PBE0-D3(BJ) gives gaseous Ba(Me-amd)2 (Me-amd: N,N'-dimethylacetamidinato) a shortest Ba-N distance (centre to ligand) of 2.630 Å, a longest Ba-N distance (centre to ligand) of 2.651 Å, an intrinsic atomic orbital charge on the central Ba of 1.86 e and a Bader charge on the central Ba of 1.63 e.